Simulation summary

formula	symmetry	case	method	remark	result
tetragonal Ga2PdF5	P4/mmm	-	DFT-PBEsol	-	formation energy -1.31 eV atom⁻¹
BaSc2B2O7	Cmcm	-	r²SCAN-L	-	effective mass of electrons 1.24 mₑ
hexagonal chromium diphosphide	P6_3/mmc	-	DFT-PBEsol	-	lowest q = 0 optical phonon frequency ν_opt (minus sign if imaginary) 116.2 cm⁻¹
rhombohedral AlCu2Pt2	R-3m	-	PET-OMat-S (machine-learned potential)	-	B_0 169 GPa
rhombohedral PAt3	R-3	on the lattice of AsAt3	PET-MAD-S 1.6+D3(BJ) (machine-learned potential)	-	elastic stiffness c44 5.91 GPa; Poisson's ratio (Voigt–Reuss–Hill average) 0.205
O1-nickel(IV) oxide	-	-3% uniaxial strain along [0001]	rVV10	doubtful: it relaxed to a cell whose proportions differ from the given one's by over 8%	effective mass of electrons 0.69 mₑ
Ba2YZrO6	C2/m	at 20 GPa	MACE-MPA-0 (machine-learned potential)	-	volume per atom 14.3 A^3/atom
tetragonal Ir9FeV2	P4/mmm	-	DFT-PBEsol	not the ground state	elastic stiffness c13 233.2 GPa; elastic stiffness c33 554.8 GPa; elastic stiffness c44 264.9 GPa; highest spin moment of any atom 2.742 μB; Poisson's ratio (Voigt–Reuss–Hill average) 0.235; polycrystalline longitudinal elastic wave velocity v_l 5.742 km/s